At the r²SCAN level, NdIrSi3 (I4mm) shows a near-Fermi-level density of states (DOS, window half-width ≈ 0.4 eV) of 0.557 states/eV per atom, a spin polarization around the Fermi energy of 51.18 % and a largest single-site spin moment (m_max) of 2.796 μB.
At the LDA level, Mg2ScPd2 (P-3m1) shows a near-Fermi-level density of states (DOS, window half-width ≈ 0.4 eV) of 0.549 states/eV per atom.